DFT results

With HSE12s, we obtain for orthorhombic AuRhGeS₄ (Imma) a calculated bandgap energy of 1.36 eV.

With r2SCAN, we obtain for an yttrium dopant on a radium site in RaAl<sub>2</sub>Te<sub>4</sub> (radium aluminum telluride) (I422, No. 97) (1 of 4 replaced) a unit-cell parameter a of 8.587 Å, a unit-cell edge length c of 6.741 Å, a doped-site bond distance d_avg, averaged over the 8 nearest neighbours of 3.414 Å and a relative change in mean atomic volume of -5.685 %.

Calculations on Ti substituting for Sc (site 2 of 2) in Sc6SiSe3S2 (C2/m) (1 in 18) with HSE06 (remark: doubtful: it includes the strain energy of another functional's geometry) yield an energy of substitution of 1.46 eV.

Calculations on the (010) surface plane of orthorhombic Ta₅W (Cmmm) (t_film = 13.8 Å) with HISS (remark: doubtful: it includes the strain energy of another functional's geometry) yield a surface formation energy of 2.90 J m-2.

Calculations on O substituting for N in Zr3InN (Cmcm) (1 in 6) with PBEsol yield a N(E) within ~0.4 eV of E_F of 0.589 states/eV per atom.

Calculations on the (110) surface plane of tetragonal W₈Mo (I4/mmm) (t_film = 20.0 Å) with rev-vdW-DF2 (remark: doubtful: it includes the strain energy of another functional's geometry) yield a surface formation energy of 3.65 J m-2.

Calculations on a neutral arsenic-on-antimony antisite defect (As_Sb) (4-fold site) in tetragonal Sr₂Cu₄AsSb₃ (P-4m2) (30-atom host supercell, chemical potentials taken from the elemental phases) with SevenNet-l3i5 (machine-learned potential) yield an E_f of -0.16 eV.

With OFR2, we obtain for a cadmium dopant on an indium site (Cd_In) in trigonal La₂Pd₄InAl (P-3m1) (1 out of 4) (remark: doubtful: it includes the strain energy of another functional's geometry) an energy of substitution of 0.45 eV.

Calculations on an arsenic dopant on an antimony site (As_Sb) (next to 4 Ca and 8 Sb) in orthorhombic CaSb₂ (Fddd) (1 out of 16) with HSE06 (remark: doubtful: the cells may differ in a second way, such as a distortion that only some of them made, so their differences needn't come from the stated change) yield an energy of substitution of -0.13 eV.

With AM05, we obtain for triclinic Lu₅Sc₃C₆ (P1) (remark: doubtful: it includes the strain energy of another functional's geometry) an energy of mixing ΔE_mix (reference states: Sc₄C₃ and Lu₄C₃, both in space group I-43d) of 9.219 meV atom⁻¹.

With MS-PBEl, we obtain for tetragonal SrRhSn (P4/nmm) a N(E) within ~0.2 eV of E_F of 0.732 states/eV per atom.

With r2SCAN+SOC, we obtain for Zr substituting for Hf (site 3 of 3) in Hf5In (P4/mmm) (1 in 20) a N(E) within ~0.4 eV of E_F of 1.001 states/eV per atom.

Calculations on monoclinic Cu₄Ga₃AlO₈ (P2/m) with PBEsol yield a calculated maximum gap around the Fermi energy of 1.176 eV and a calculated HOMO-LUMO gap of 1.176 eV.

Calculations on triclinic Ca₄Mg₆Zn₃In (P1) with r2SCAN yield a ΔH_f of -0.20 eV/atom.

With PBEsol, we obtain for the (110) surface plane of NaCl-type SnAs (t_film = 16.2 Å) a surface formation energy of 0.63 J m-2.

With bond-order (force field), we obtain for tetragonal Cd₃Zn₂Te₅ (I-4m2) a volume of 31.3 Å³ per atom.